Calculations on AsBCa3O3 (P63/mmc, No. 194) with PBEsol yield an atomic volume of 16.6 Å3/atom.